Simulation summary

| Compound | Symmetry | Method | Result | experiment |
|---|---|---|---|---|
| cubic barium stannate | - | r2SCAN+rVV10 | density-of-states mass of the electrons 0.20 mₑ; electron mass in the lightest direction 0.21 mₑ; electron mass in the heaviest direction 0.21 mₑ; electrons' distance to the next band at their edge 3.83 eV; density-of-states mass of the holes 6.36 mₑ; hole mass in the lightest direction 1.92 mₑ | BaSnO3 (cubic perovskite, Pm-3m): electron mass 0.19 m_e (film, 1.6e+19 carriers per cm³, n-type, at or below this carrier density) |
| Sr5Mg6Hg4P10 | No. 12 | r²SCAN | density-of-states mass of the electrons 0.64 mₑ; electron mass in the lightest direction 0.18 mₑ; electron mass in the heaviest direction 3.66 mₑ; electrons' distance to the next band at their edge 0.39 eV; density-of-states mass of the holes 0.53 mₑ; hole mass in the lightest direction 0.17 mₑ | - |
| AgNO3·H2O | No. 5 | r2SCAN+D4 | density-of-states mass of the electrons 2.13 mₑ; electrons' least distance to the next band, among the states near their edge 0.83 eV; electron mass in the lightest direction 0.82 mₑ; electrons' distance to the next band at their edge 0.88 eV; density-of-states mass of the holes 7.15 mₑ; holes' least distance to the next band, among the states near their edge 0.04 eV | - |
| Tl2HfCl6 (thallium hafnium chloride) | No. 225 | r²SCAN | density-of-states mass of the electrons 5.311 mₑ; electron mass in the lightest direction 2.333 mₑ; electron mass in the heaviest direction 2.333 mₑ; electrons' distance to the next band at their edge 0.00 eV; density-of-states mass of the holes 8.899 mₑ; hole mass in the lightest direction 1.906 mₑ | - |
| NaZnP | No. 194 | r²SCAN | density-of-states mass of the electrons 0.43 mₑ; electron mass in the lightest direction 0.33 mₑ; electron mass in the heaviest direction 0.34 mₑ; electrons' distance to the next band at their edge 0.63 eV; density-of-states mass of the holes 1.19 mₑ; hole mass in the lightest direction 0.30 mₑ | - |
| Ga2S3 (gallium(III) sulfide) | No. 166 | r2SCAN+rVV10 | density-of-states mass of the electrons 0.60 mₑ; electron mass in the lightest direction 0.24 mₑ; electron mass in the heaviest direction 0.32 mₑ; electrons' distance to the next band at their edge 2.98 eV; density-of-states mass of the holes 4.94 mₑ; hole mass in the lightest direction 0.36 mₑ | - |
| Ge4Te3Se | No. 160 | r2SCAN+rVV10 | density-of-states mass of the electrons 0.84 mₑ; electron mass in the lightest direction 0.20 mₑ; electron mass in the heaviest direction 0.52 mₑ; electrons' distance to the next band at their edge 0.34 eV; density-of-states mass of the holes 0.77 mₑ; hole mass in the lightest direction 0.19 mₑ | - |
| AlSiSe3 | No. 148 | r2SCAN+rVV10 | density-of-states mass of the electrons 0.20 mₑ; electron mass in the lightest direction 0.16 mₑ; electron mass in the heaviest direction 0.38 mₑ; electrons' distance to the next band at their edge 1.00 eV; density-of-states mass of the holes 2.83 mₑ; hole mass in the lightest direction 0.84 mₑ | - |
| Bi2ThO3S2 | P4/nmm | r2SCAN+rVV10 | density-of-states mass of the electrons 1.18 mₑ; electron mass in the lightest direction 0.16 mₑ; electrons' distance to the next band at their edge 0.13 eV; density-of-states mass of the holes 1.08 mₑ; hole mass in the lightest direction 0.13 mₑ; holes' distance to the next band at their edge 0.12 eV | - |
| AgHg2AsI2 | No. 122 | r2SCAN+rVV10 | density-of-states mass of the electrons 0.10 mₑ; electron mass in the lightest direction 0.10 mₑ; electron mass in the heaviest direction 0.11 mₑ; electrons' distance to the next band at their edge 2.74 eV; density-of-states mass of the holes 0.82 mₑ; hole mass in the lightest direction 0.57 mₑ | - |
| AgP2 (silver diphosphide) | No. 14 | r²SCAN | density-of-states mass of the electrons 0.70 mₑ; electron mass in the lightest direction 0.44 mₑ; electron mass in the heaviest direction 0.49 mₑ; electrons' distance to the next band at their edge 0.45 eV; density-of-states mass of the holes 0.50 mₑ; hole mass in the lightest direction 0.24 mₑ | - |
| Rb2BiInBr6 | No. 87 | r2SCAN+rVV10 | density-of-states mass of the electrons 0.52 mₑ; electron mass in the lightest direction 0.08 mₑ; electron mass in the heaviest direction 1.46 mₑ; electrons' distance to the next band at their edge 0.39 eV; density-of-states mass of the holes 0.17 mₑ; hole mass in the lightest direction 0.11 mₑ | - |
| KAcSiTe4 | No. 4 | r2SCAN+rVV10 | density-of-states mass of the electrons 0.76 mₑ; electron mass in the lightest direction 0.47 mₑ; electron mass in the heaviest direction 1.59 mₑ; electrons' distance to the next band at their edge 0.38 eV; density-of-states mass of the holes 1.31 mₑ; hole mass in the lightest direction 0.22 mₑ | - |
| SrZnO2 (strontium zinc oxide) | No. 62 | r²SCAN | density-of-states mass of the electrons 0.34 mₑ; electron mass in the lightest direction 0.31 mₑ; electron mass in the heaviest direction 0.39 mₑ; electrons' distance to the next band at their edge 1.68 eV; density-of-states mass of the holes 7.15 mₑ; hole mass in the lightest direction 0.83 mₑ | - |
| NaMgSb | No. 129 | r²SCAN | density-of-states mass of the electrons 1.12 mₑ; electron mass in the lightest direction 0.45 mₑ; electron mass in the heaviest direction 0.49 mₑ; electrons' distance to the next band at their edge 0.24 eV; density-of-states mass of the holes 2.68 mₑ; hole mass in the lightest direction 0.35 mₑ | - |
| HgPSe2S | No. 2 | r²SCAN | density-of-states mass of the electrons 0.60 mₑ; electron mass in the lightest direction 0.24 mₑ; electron mass in the heaviest direction 1.22 mₑ; electrons' distance to the next band at their edge 0.60 eV; density-of-states mass of the holes 1.45 mₑ; hole mass in the lightest direction 0.54 mₑ | - |